Calculated properties

Within RPBE on r²SCAN geometries, a vanadium atom occupying a tantalum lattice site in TaN (tantalum nitride) (P-62m) (most stable of the symmetry-inequivalent sites) (remark: not checked against measurements; may not be converged with the cell's size) is found to have a solution energy (against bulk V and bulk Ta) of 0.34 eV.
Within PBE0-D3(BJ) on r²SCAN+rVV10 geometries, one Xe atom in a-Si:H (10% H, H12Si108 cell) (at the minimum-energy site of one simulation cell, centre 2.47 Å from the closest atom of the guest-free glass, closest contact Xe···H = 2.77 Å) (remark: not checked against measurements; a learned potential made the glass) is found to have a solution energy (from the free gas, negative if bound) of -0.23 eV.
a single Ag atom inserted into an organosilicate glass network (SiCOH) with a 2:3 ratio of methyl groups to Si atoms (q = +1 e, Fermi level in mid-gap, arithmetic mean over the global-minimum sites of the cells) was studied in DD-PBE0 on r²SCAN geometries (remark: not checked against measurements; the glass is a bond-switching model), where its solution energy (against a free Ag atom) equals -1.11 eV.
An indium atom occupying an aluminum lattice site (In_Al) in NbAl3 (niobium trialuminide) (I4/mmm) (lowest-energy inequivalent site, rich limits bounded by the elemental phases or spontaneous vacancy formation, competing compounds not considered) was studied in RPBE on r²SCAN geometries (remark: not checked against measurements), where its solution energy (Nb-rich, In from bulk In) equals 0.52 eV and its solution energy (Al-rich, In from bulk In) equals 1.08 eV.
Within DD-PBE0 on r²SCAN geometries, lanthanum interstitial in amorphous MgSiO3 (charge state 0, averaged over the lowest-energy site in each cell) (remark: not checked against measurements; a learned potential made the glass; charge or spin leaves the guest in some cells; an electronic state is unsure; the glass settled further in some cells) is found to have a solution energy (against a free La atom) of -3.36 eV.
B trapped at a vacancy of Mo in Mo3Si (trimolybdenum silicide) (Pm-3n) (B neighbouring 2 Si and 6 Mo, vacancy creation included, B dissolved from rhombohedral α-B, Mo removed to its elemental phase) was studied in r2SCAN (remark: not checked against measurements), where its solution energy (without zero-point energy) equals 2.36 eV.
Within PBEsol on r²SCAN geometries, an indium atom occupying a titanium lattice site (In_Ti) in TiC (titanium carbide) (Fm-3m) (chemical-potential range limited by precipitation of the pure elements or by vacancies forming spontaneously, without other compounds as competing phases) (remark: not checked against measurements) is found to have a solution energy (Ti-rich, In from bulk In) of 5.91 eV and a solution energy (C-rich, In from bulk In) of 5.24 eV.
C trapped at a vacancy of N in Ta4N3 (I4/mmm) (lowest-energy N site, C with 6 Ta neighbours, incl. vacancy formation energy, C from CH4 with H2 as by-product, μ(N) from elemental N) was studied in r²SCAN+rVV10 on rescaled r²SCAN geometries (remark: not checked against measurements), where its solution energy (without zero-point energy) equals 2.23 eV and its solution energy (with zero-point energy from r2SCAN) equals 1.69 eV.
Fe on N's site in ZrN (Fm-3m) was studied in PBEsol on r²SCAN geometries (remark: not checked against measurements), where its solution energy (against bulk Fe and N2) equals 6.16 eV.
Within RPBE on r²SCAN geometries, a tantalum atom occupying an iridium lattice site (Ta_Ir) in IrO2 (iridium oxide) (P4_2/mnm) (chemical-potential range limited by precipitation of the pure elements or by vacancies forming spontaneously, without other compounds as competing phases) (remark: not checked against measurements) is found to have a solution energy (Ir-rich, Ta from bulk Ta) of -5.94 eV and a solution energy (O-rich, Ta from bulk Ta) of -7.76 eV.
Within r2SCAN, a vanadium atom occupying a titanium lattice site in Ti3SiC2 (titanium silicon carbide) (P6_3/mmc) (most stable of the symmetry-inequivalent sites) (remark: not checked against measurements) is found to have a solution energy (against bulk V and bulk Ti) of 0.67 eV.
A beryllium atom occupying an aluminum lattice site (Be_Al) in ScAl (Pm-3m) (chemical-potential range limited by precipitation of the pure elements or by vacancies forming spontaneously, without other compounds as competing phases) was studied in PBEsol on r²SCAN geometries (remark: not checked against measurements), where its solution energy (Sc-rich, Be from bulk Be) equals -0.16 eV and its solution energy (Al-rich, Be from bulk Be) equals 0.78 eV.